HSE06 on r²SCAN geometries gives interstitial H (charge 0; as H on metal; nearest metals Zn at 1.7 Å, In at 2.4 Å, Zn at 2.8 Å, In at 2.9 Å and Zn at 3.1 Å) in amorphous In-Zn oxide (In:Zn = 1:2) (remark: not checked against measurements; a learned potential made the glass; the structure isn't a minimum in HSE06; this form is never the stable one in HSE06) an rms width of the whole ESR spectrum from In, Ga and H hyperfine coupling of 20.8 mT, a square root of the second central moment of the full EPR spectrum due to In, Ga and H hyperfine interactions without the nucleus contributing most of 14.3 mT and an effective fraction of the ~160-atom cell over which the spin is delocalised (participation ratio) of 0.038.

r²SCAN gives an O vacancy (charge +1; the missing O was bonded to 2 In and 1 Zn; nearest metals In at 1.9 Å, In at 2.2 Å, Zn at 2.5 Å, Ga at 3.4 Å and Ga at 3.6 Å) in non-crystalline InGaZnO4 (remark: not checked against measurements; a learned potential made the glass; this form is never the stable one in HSE06) an rms width of the whole ESR spectrum from In, Ga and H hyperfine coupling of 379.7 mT, a square root of the second central moment of the full EPR spectrum due to In, Ga and H hyperfine interactions without the nucleus contributing most of 99.1 mT and an effective fraction of the ~170-atom cell over which the spin is delocalised (participation ratio) of 0.039.

LAK on r²SCAN geometries gives an O vacancy (charge +1; the missing O was bonded to 2 In, 1 Ga and 1 Zn; nearest metals In at 2.1 Å, Zn at 2.2 Å, In at 2.4 Å, Ga at 3.0 Å and Zn at 3.1 Å) in a-InGaZnO (In:Ga:Zn = 1:3:2) (remark: not checked against measurements; a learned potential made the glass; this form is never the stable one in HSE06) an rms width of the whole ESR spectrum from In, Ga and H hyperfine coupling of 239.6 mT, a square root of the second central moment of the full EPR spectrum due to In, Ga and H hyperfine interactions without the nucleus contributing most of 18.2 mT and an effective fraction of the ~170-atom cell over which the spin is delocalised (participation ratio) of 0.063.

LAK on r²SCAN geometries predicts that an O vacancy holding two H (charge +1; as H2; the missing O was bonded to 1 In and 2 Ga; nearest metals Ga at 2.1 Å, In at 2.5 Å, Ga at 2.6 Å, Ga at 2.9 Å and Ga at 3.4 Å) in a-InGaZnO (In:Ga:Zn = 1:4:1) (remark: not checked against measurements; a learned potential made the glass; this form is never the stable one in HSE06) has an rms width of the whole ESR spectrum from In, Ga and H hyperfine coupling of 63.2 mT, a square root of the second central moment of the full EPR spectrum due to In, Ga and H hyperfine interactions without the nucleus contributing most of 24.5 mT and an effective fraction of the ~170-atom cell over which the spin is delocalised (participation ratio) of 0.044.

LAK on r²SCAN geometries gives an O vacancy holding one H (charge 0; as H on metal; the missing O was bonded to 2 Ga and 1 Zn; nearest metals Zn at 1.8 Å, Ga at 1.9 Å, Ga at 2.1 Å, Zn at 3.4 Å and Ga at 3.5 Å) in amorphous Ga-Zn oxide (Ga:Zn = 1:1) (remark: not checked against measurements; a learned potential made the glass; this form is never the stable one in HSE06) an rms width of the whole ESR spectrum from In, Ga and H hyperfine coupling of 112.0 mT, a square root of the second central moment of the full EPR spectrum due to In, Ga and H hyperfine interactions without the nucleus contributing most of 17.2 mT and an effective fraction of the ~160-atom cell over which the spin is delocalised (participation ratio) of 0.034.

LAK on r²SCAN geometries predicts that an O vacancy holding one H (charge 0; as H on metal; the missing O was bonded to 3 Ga; nearest metals Ga at 1.7 Å, Ga at 1.9 Å, Ga at 2.2 Å, In at 3.1 Å and Ga at 3.4 Å) in amorphous In-Ga mixed oxide with a molar In-to-Ga ratio of 1:5 (remark: not checked against measurements; a learned potential made the glass; this form is never the stable one in HSE06) has an rms width of the whole ESR spectrum from In, Ga and H hyperfine coupling of 676.6 mT, a square root of the second central moment of the full EPR spectrum due to In, Ga and H hyperfine interactions without the nucleus contributing most of 9.8 mT and an effective fraction of the ~180-atom cell over which the spin is delocalised (participation ratio) of 0.028.

r²SCAN predicts that interstitial H (charge 0; as H on metal; nearest metals Zn at 1.7 Å, Zn at 1.8 Å, Zn at 3.1 Å, Zn at 3.3 Å and Ga at 3.3 Å) in amorphous Ga-Zn mixed oxide with a molar Ga-to-Zn ratio of 1:5 (remark: not checked against measurements; a learned potential made the glass; the structure isn't a minimum in HSE06; this form is never the stable one in HSE06) has an rms width of the whole ESR spectrum from In, Ga and H hyperfine coupling of 5.1 mT, a square root of the second central moment of the full EPR spectrum due to In, Ga and H hyperfine interactions without the nucleus contributing most of 0.5 mT and an effective fraction of the ~150-atom cell over which the spin is delocalised (participation ratio) of 0.104.

r²SCAN predicts that an O vacancy (charge +1; the missing O was bonded to 1 In, 1 Ga and 1 Zn; nearest metals Ga at 1.9 Å, Zn at 2.3 Å, In at 2.6 Å, Zn at 3.0 Å and In at 3.5 Å) in a-InGaZnO (In:Ga:Zn = 4:2:3) (remark: not checked against measurements; a learned potential made the glass; it may ionize in a larger cell; this form is never the stable one in HSE06) has an rms width of the whole ESR spectrum from In, Ga and H hyperfine coupling of 113.9 mT, a square root of the second central moment of the full EPR spectrum due to In, Ga and H hyperfine interactions without the nucleus contributing most of 20.2 mT and an effective fraction of the ~170-atom cell over which the spin is delocalised (participation ratio) of 0.027.

r²SCAN gives an O vacancy holding one H (charge 0; as H on metal; the missing O was bonded to 1 Ga and 3 Zn; nearest metals Ga at 2.0 Å, Zn at 2.0 Å, Zn at 2.3 Å, Zn at 2.6 Å and Ga at 3.5 Å) in amorphous Ga-Zn oxide (Ga:Zn = 1:2) (remark: not checked against measurements; a learned potential made the glass; this form is never the stable one in HSE06) an rms width of the whole ESR spectrum from In, Ga and H hyperfine coupling of 125.5 mT, a square root of the second central moment of the full EPR spectrum due to In, Ga and H hyperfine interactions without the nucleus contributing most of 2.3 mT and an effective fraction of the ~160-atom cell over which the spin is delocalised (participation ratio) of 0.027.

r²SCAN predicts that an O vacancy holding two H (charge +1; as two H on metals; the missing O was bonded to 2 In and 2 Zn; nearest metals Zn at 1.8 Å, Zn at 2.4 Å, In at 2.5 Å, In at 2.6 Å and Zn at 2.7 Å) in amorphous In-Zn mixed oxide with a molar In-to-Zn ratio of 1:3 (remark: not checked against measurements; a learned potential made the glass; the structure isn't a minimum in HSE06; this form is never the stable one in HSE06) has an rms width of the whole ESR spectrum from In, Ga and H hyperfine coupling of 14.2 mT, a square root of the second central moment of the full EPR spectrum due to In, Ga and H hyperfine interactions without the nucleus contributing most of 10.3 mT and an effective fraction of the ~150-atom cell over which the spin is delocalised (participation ratio) of 0.081.

HSE06 on r²SCAN geometries gives an O vacancy holding one H (charge 0; as H on metal; the missing O was bonded to 4 Zn; nearest metals Zn at 2.0 Å, Zn at 2.0 Å, Zn at 2.0 Å, Zn at 2.2 Å and Zn at 3.2 Å) in a-InGaZnO (In:Ga:Zn = 1:3:6) (remark: not checked against measurements; a learned potential made the glass; it may ionize in a larger cell; this form is never the stable one in HSE06) an rms width of the whole ESR spectrum from In, Ga and H hyperfine coupling of 2.7 mT, a square root of the second central moment of the full EPR spectrum due to In, Ga and H hyperfine interactions without the nucleus contributing most of 2.0 mT and an effective fraction of the ~150-atom cell over which the spin is delocalised (participation ratio) of 0.043.

LAK on r²SCAN geometries gives an O vacancy holding one H (charge 0; with one electron trapped on metals) in amorphous In-Ga-Zn oxide (In:Ga:Zn = 1:1:2) (remark: not checked against measurements; a learned potential made the glass; such forms are almost never the stable ones; most sites may ionize in a larger cell) a standard deviation σ of the entire electron paramagnetic resonance spectrum due to indium, gallium and hydrogen hyperfine splittings, mean of 12 sites of 328.7 mT, a square root of the second central moment of the full In, Ga and H EPR hyperfine pattern, minimum over 12 sites of 16.0 mT, a second-moment width √M_2 of the whole EPR spectrum from In, Ga and H hyperfine couplings (highest of 12 sites) of 640.2 mT and a SD (1σ) of the rms width of the whole EPR hyperfine pattern (In, Ga and H nuclei, 12 sites) of 218.6 mT.

LAK on r²SCAN geometries gives an O vacancy (charge +1; the missing O was bonded to 1 In and 2 Ga; nearest metals Ga at 1.8 Å, Ga at 2.3 Å, In at 3.3 Å, In at 3.3 Å and Ga at 3.5 Å) in amorphous In-Ga-Zn oxide (In:Ga:Zn = 1:2:1) (remark: not checked against measurements; a learned potential made the glass; this form is never the stable one in HSE06) an rms width of the whole ESR spectrum from In, Ga and H hyperfine coupling of 147.7 mT, a square root of the second central moment of the full EPR spectrum due to In, Ga and H hyperfine interactions without the nucleus contributing most of 5.8 mT and an effective fraction of the ~170-atom cell over which the spin is delocalised (participation ratio) of 0.020.

HSE06 on r²SCAN geometries gives an O vacancy (charge +1; the missing O was bonded to 2 In and 1 Ga; nearest metals Ga at 1.6 Å, In at 2.5 Å, In at 2.6 Å, Zn at 2.9 Å and Ga at 2.9 Å) in a-InGaZnO (In:Ga:Zn = 2:3:1) (remark: not checked against measurements; a learned potential made the glass; this form is never the stable one in HSE06) an rms width of the whole ESR spectrum from In, Ga and H hyperfine coupling of 106.2 mT, a square root of the second central moment of the full EPR spectrum due to In, Ga and H hyperfine interactions without the nucleus contributing most of 68.8 mT and an effective fraction of the ~170-atom cell over which the spin is delocalised (participation ratio) of 0.036.

r²SCAN predicts that an O vacancy (charge +1; the missing O was bonded to 2 Ga and 1 Zn; nearest metals Ga at 1.8 Å, Ga at 2.1 Å, Zn at 2.4 Å, Ga at 2.8 Å and Ga at 3.2 Å) in amorphous Ga-Zn mixed oxide with a molar Ga-to-Zn ratio of 5:1 (remark: not checked against measurements; a learned potential made the glass; this form is never the stable one in HSE06) has an rms width of the whole ESR spectrum from In, Ga and H hyperfine coupling of 99.8 mT, a square root of the second central moment of the full EPR spectrum due to In, Ga and H hyperfine interactions without the nucleus contributing most of 13.1 mT and an effective fraction of the ~170-atom cell over which the spin is delocalised (participation ratio) of 0.042.

HSE06 on r²SCAN geometries predicts that an O vacancy holding one H (charge 0; as H on metal; the missing O was bonded to 3 Ga; nearest metals Ga at 1.7 Å, Ga at 1.9 Å, Ga at 2.1 Å, Ga at 2.8 Å and Ga at 3.1 Å) in non-crystalline Ga2O3 (remark: not checked against measurements; a learned potential made the glass; this form is never the stable one in HSE06) has an rms width of the whole ESR spectrum from In, Ga and H hyperfine coupling of 113.0 mT, a square root of the second central moment of the full EPR spectrum due to In, Ga and H hyperfine interactions without the nucleus contributing most of 50.7 mT and an effective fraction of the ~180-atom cell over which the spin is delocalised (participation ratio) of 0.038.

HSE06 on r²SCAN geometries predicts that an O vacancy (charge +1; the missing O was bonded to 1 Ga and 2 Zn; nearest metals Ga at 1.7 Å, Zn at 1.9 Å, Zn at 2.8 Å, Ga at 3.3 Å and Zn at 3.4 Å) in a-InGaZnO (In:Ga:Zn = 1:1:4) (remark: not checked against measurements; a learned potential made the glass; this form is never the stable one in HSE06) has an rms width of the whole ESR spectrum from In, Ga and H hyperfine coupling of 52.3 mT, a square root of the second central moment of the full EPR spectrum due to In, Ga and H hyperfine interactions without the nucleus contributing most of 1.2 mT and an effective fraction of the ~160-atom cell over which the spin is delocalised (participation ratio) of 0.042.

LAK on r²SCAN geometries gives an O vacancy holding one H (charge 0; as H on metal; the missing O was bonded to 1 In, 1 Ga and 1 Zn; nearest metals Zn at 2.0 Å, Ga at 2.2 Å, In at 2.2 Å, Ga at 3.0 Å and Zn at 3.5 Å) in amorphous In-Ga-Zn oxide (In:Ga:Zn = 2:1:1) (remark: not checked against measurements; a learned potential made the glass; the structure isn't a minimum in HSE06; it may ionize in a larger cell; this form is never the stable one in HSE06) an rms width of the whole ESR spectrum from In, Ga and H hyperfine coupling of 120.4 mT, a square root of the second central moment of the full EPR spectrum due to In, Ga and H hyperfine interactions without the nucleus contributing most of 14.0 mT and an effective fraction of the ~170-atom cell over which the spin is delocalised (participation ratio) of 0.030.

r²SCAN predicts that interstitial H (charge 0; as H on metal; nearest metals Zn at 1.7 Å, Zn at 1.8 Å, Zn at 2.1 Å, Ga at 3.3 Å and Ga at 3.5 Å) in amorphous Ga-Zn oxide (Ga:Zn = 2:1) (remark: not checked against measurements; a learned potential made the glass; this form is never the stable one in HSE06) has an rms width of the whole ESR spectrum from In, Ga and H hyperfine coupling of 7.9 mT, a square root of the second central moment of the full EPR spectrum due to In, Ga and H hyperfine interactions without the nucleus contributing most of 0.9 mT and an effective fraction of the ~170-atom cell over which the spin is delocalised (participation ratio) of 0.051.

HSE06 on r²SCAN geometries predicts that an O vacancy (charge +1; the missing O was bonded to 1 In and 2 Ga; nearest metals Ga at 1.7 Å, In at 2.1 Å, Ga at 2.1 Å, Ga at 3.2 Å and In at 3.2 Å) in amorphous In-Ga mixed oxide with a molar In-to-Ga ratio of 3:1 (remark: not checked against measurements; a learned potential made the glass; this form is never the stable one in HSE06) has an rms width of the whole ESR spectrum from In, Ga and H hyperfine coupling of 82.4 mT, a square root of the second central moment of the full EPR spectrum due to In, Ga and H hyperfine interactions without the nucleus contributing most of 57.5 mT and an effective fraction of the ~180-atom cell over which the spin is delocalised (participation ratio) of 0.043.

LAK on r²SCAN geometries predicts that an O vacancy (charge +1; the missing O was bonded to 2 In and 1 Ga; nearest metals Ga at 1.9 Å, In at 2.2 Å, In at 2.6 Å, In at 3.5 Å and In at 3.7 Å) in a-InGaZnO (In:Ga:Zn = 3:1:1) (remark: not checked against measurements; a learned potential made the glass; it may ionize in a larger cell; this form is never the stable one in HSE06) has an rms width of the whole ESR spectrum from In, Ga and H hyperfine coupling of 110.1 mT, a square root of the second central moment of the full EPR spectrum due to In, Ga and H hyperfine interactions without the nucleus contributing most of 47.7 mT and an effective fraction of the ~170-atom cell over which the spin is delocalised (participation ratio) of 0.051.

r²SCAN gives an O vacancy holding one H (charge 0; as H on metal; the missing O was bonded to 2 In and 1 Zn; nearest metals Zn at 1.8 Å, In at 2.1 Å, In at 2.3 Å, In at 3.4 Å and Zn at 3.4 Å) in amorphous In-Ga-Zn oxide (In:Ga:Zn = 2:1:3) (remark: not checked against measurements; a learned potential made the glass; it may ionize in a larger cell; this form is never the stable one in HSE06) an rms width of the whole ESR spectrum from In, Ga and H hyperfine coupling of 240.4 mT, a square root of the second central moment of the full EPR spectrum due to In, Ga and H hyperfine interactions without the nucleus contributing most of 168.1 mT and an effective fraction of the ~160-atom cell over which the spin is delocalised (participation ratio) of 0.071.

HSE06 on r²SCAN geometries predicts that an O vacancy (charge +1; the missing O was bonded to 2 In and 2 Ga; nearest metals In at 1.8 Å, Ga at 2.0 Å, In at 2.3 Å, Ga at 2.8 Å and Ga at 3.4 Å) in amorphous In-Ga mixed oxide with a molar In-to-Ga ratio of 2:1 (remark: not checked against measurements; a learned potential made the glass; it may ionize in a larger cell; this form is never the stable one in HSE06) has an rms width of the whole ESR spectrum from In, Ga and H hyperfine coupling of 322.9 mT, a square root of the second central moment of the full EPR spectrum due to In, Ga and H hyperfine interactions without the nucleus contributing most of 51.9 mT and an effective fraction of the ~180-atom cell over which the spin is delocalised (participation ratio) of 0.048.

HSE06 on r²SCAN geometries predicts that an O vacancy holding two H (charge +1; as two H on metals; the missing O was bonded to 2 In and 2 Zn; nearest metals Zn at 2.1 Å, In at 2.3 Å, In at 2.5 Å, In at 3.0 Å and Zn at 3.3 Å) in amorphous In-Zn mixed oxide with a molar In-to-Zn ratio of 2:1 (remark: not checked against measurements; a learned potential made the glass; the structure isn't a minimum in HSE06; this form is never the stable one in HSE06) has an rms width of the whole ESR spectrum from In, Ga and H hyperfine coupling of 37.5 mT, a square root of the second central moment of the full EPR spectrum due to In, Ga and H hyperfine interactions without the nucleus contributing most of 28.6 mT and an effective fraction of the ~170-atom cell over which the spin is delocalised (participation ratio) of 0.122.

LAK on r²SCAN geometries predicts that an O vacancy holding one H (charge 0; as H on metal; the missing O was bonded to 1 Ga and 3 Zn; nearest metals Zn at 1.7 Å, Ga at 1.8 Å, Zn at 2.0 Å, In at 3.2 Å and Ga at 3.5 Å) in a-InGaZnO (In:Ga:Zn = 3:2:1) (remark: not checked against measurements; a learned potential made the glass; this form is never the stable one in HSE06) has an rms width of the whole ESR spectrum from In, Ga and H hyperfine coupling of 67.9 mT, a square root of the second central moment of the full EPR spectrum due to In, Ga and H hyperfine interactions without the nucleus contributing most of 6.8 mT and an effective fraction of the ~170-atom cell over which the spin is delocalised (participation ratio) of 0.041.

LAK on r²SCAN geometries predicts that interstitial H (charge 0; as H on metal; nearest metals In at 2.2 Å, In at 2.6 Å, Ga at 2.6 Å, In at 2.7 Å and In at 3.0 Å) in amorphous In-Ga-Zn oxide (In:Ga:Zn = 4:1:1) (remark: not checked against measurements; a learned potential made the glass; the structure isn't a minimum in HSE06; this form is never the stable one in HSE06) has an rms width of the whole ESR spectrum from In, Ga and H hyperfine coupling of 42.6 mT, a square root of the second central moment of the full EPR spectrum due to In, Ga and H hyperfine interactions without the nucleus contributing most of 23.7 mT and an effective fraction of the ~170-atom cell over which the spin is delocalised (participation ratio) of 0.026.

HSE06 on r²SCAN geometries gives interstitial H (charge 0; as H on metal; nearest metals Zn at 1.7 Å, Ga at 3.0 Å, Zn at 3.4 Å, In at 3.4 Å and In at 3.5 Å) in a-InGaZnO (In:Ga:Zn = 2:1:2) (remark: not checked against measurements; a learned potential made the glass; the structure isn't a minimum in HSE06; this form is never the stable one in HSE06) an rms width of the whole ESR spectrum from In, Ga and H hyperfine coupling of 19.2 mT, a square root of the second central moment of the full EPR spectrum due to In, Ga and H hyperfine interactions without the nucleus contributing most of 4.6 mT and an effective fraction of the ~160-atom cell over which the spin is delocalised (participation ratio) of 0.029.

HSE06 on r²SCAN geometries gives an O vacancy (charge +1; the missing O was bonded to 2 In and 1 Ga; nearest metals Ga at 2.0 Å, In at 2.1 Å, In at 2.2 Å, Ga at 3.7 Å and In at 3.7 Å) in amorphous In-Ga mixed oxide with a molar In-to-Ga ratio of 1:1 (remark: not checked against measurements; a learned potential made the glass; this form is never the stable one in HSE06) an rms width of the whole ESR spectrum from In, Ga and H hyperfine coupling of 121.9 mT, a square root of the second central moment of the full EPR spectrum due to In, Ga and H hyperfine interactions without the nucleus contributing most of 65.3 mT and an effective fraction of the ~180-atom cell over which the spin is delocalised (participation ratio) of 0.064.

HSE06 on r²SCAN geometries predicts that an O vacancy (charge +1; the missing O was bonded to 4 In; nearest metals In at 2.0 Å, In at 2.4 Å, In at 2.6 Å, In at 2.6 Å and Zn at 3.3 Å) in a-InGaZnO (In:Ga:Zn = 5:1:3) (remark: not checked against measurements; a learned potential made the glass; it may ionize in a larger cell) has an rms width of the whole ESR spectrum from In, Ga and H hyperfine coupling of 403.1 mT, a square root of the second central moment of the full EPR spectrum due to In, Ga and H hyperfine interactions without the nucleus contributing most of 25.8 mT and an effective fraction of the ~170-atom cell over which the spin is delocalised (participation ratio) of 0.036.